Computed values

According to PBEsol, MgPd6Al (P4/mmm) has an electronic DOS in a window of about ±0.2 eV centered on the Fermi energy of 0.949 states/eV per atom, a G_Hill of 49.95 GPa, a polycrystalline Young's modulus (Hill) of 136.4 GPa, a second-order elastic constant C11 of 197.3 GPa, a second-order elastic constant C12 of 151.3 GPa and a second-order elastic constant C13 of 153.3 GPa.
At the rVV10 level, CrCo6Sn (P4/mmm) (remark: doubtful) shows an electronic DOS in a window of about ±0.2 eV centered on the Fermi energy of 1.284 states/eV per atom, a spin polarization ratio near the Fermi energy of -60.71 % and a highest spin magnetic moment among all atomic sites of 1.482 μ_B.
According to PBEsol, MnCo (R-3m) (remark: not the ground state; doubtful) has an electronic DOS in a window of about ±0.2 eV centered on the Fermi energy of 1.695 states/eV per atom, a ⟨v_F⟩ of 3.127 10⁵ m/s and an energy relative to the CsCl-type phase of 18.79 meV atom⁻¹.
At the r2SCAN+D3(BJ)-ATM level, La2ScSn2 (Immm) shows an electronic DOS in a window of about ±0.2 eV centered on the Fermi energy of 0.857 states/eV per atom.